Calculations on the reaction Hf(NEtMe)4 → HfC12H32N4(H)* (in which the surface's O-H bond parts, with what it took from the surface in brackets; Hf(NEtMe)4 = tetrakis(ethylmethylamido)hafnium) at a full inhibitor layer of acetylacetone (enol) (bound by Hacac + OH* → C5H7O2* + H2O; 3.3 per nm²), less one molecule per cell, on amorphous HfO2 with 6.7 OH per nm² (1.19 nm² cell, gas at 10 Pa) with transition-state theory on HSE06-D3(BJ)//r2SCAN+rVV10 (remark: not checked against measurements; a product has no bond to the surface, and might desorb; crowded by its periodic images; one patch of a glass that a learned potential made; the product can fall back, so it assumes a further step that takes 1 s; with estimated vibrations) yield a log10 of the net rate per site in s⁻¹ at 150 °C, ignoring competing reactions of -21.3, a log10 of the net rate per site in s⁻¹ at 250 °C, ignoring competing reactions of -20.7 and a log10 of the net rate per site in s⁻¹ at 350 °C, ignoring competing reactions of -20.3.